Calculated properties

Ga$_{4}$In$_{3}$P$_{2}$As$_{5}$ in Cm / PBEsol (remark: doubtful: the gap is so narrow that the bands may be inverted) / reciprocal of the direction-averaged inverse hole effective mass 0.055 mₑ
alpha-zirconium nitride chloride, freestanding sheet, 3-layer stack / r²SCAN+D3(BJ) / reciprocal of the direction-averaged inverse hole effective mass 0.485 mₑ